First-principles data

- Ag (Im-3m): DFT-PBEsol C11 110.4 GPa, C12 120.8 GPa, C44 68.67 GPa, highest zone-center phonon frequency of the computed cell 167.5 cm^-1